First-principles data

* thermal atomic layer deposition of molybdenum on Mo(110) from alternating pulses of CpMo(CO)3H and HCOOH, doses: 10 Pa for 2 s then 100 Pa for 10 s, with 5 s purges: a mean-field microkinetic model on r2SCAN+rVV10//rev-vdW-DF2 (worse than guessing on published processes) (remark: this model missed its lab check; the model has no sink for the precursor's carbon, so any that stays limits growth; saturation is unsure, as dense layers rebuild the surface; no growth of Mo, with solid C favoured; that may be false, as this functional puts deposition too far uphill) net Mo GPC at 100 °C 0.00 atoms/nm²
* thermal ALD of Mo3Si on Si-terminated Mo3Si(110) from MoO2Cl2, then SiH3N(CH3)2, doses: 10 Pa for 2 s then 100 Pa for 10 s, with 5 s purges: a mean-field microkinetic model on rev-vdW-DF2 (worse than guessing on published processes) (remark: this model missed its lab check; some by-products' volatility is assumed; saturation is unsure, as dense layers rebuild the surface; no growth of Mo3Si, with solid SiO2 favoured; that may be false, as this functional puts deposition too far uphill) net Mo GPC at 200 °C 0.00 atoms/nm², net Si GPC at 200 °C 0.00 atoms/nm², net Mo GPC at 300 °C 0.00 atoms/nm², net Si GPC at 300 °C 0.00 atoms/nm², net Mo GPC at 400 °C 0.00 atoms/nm², net Si GPC at 400 °C 0.00 atoms/nm²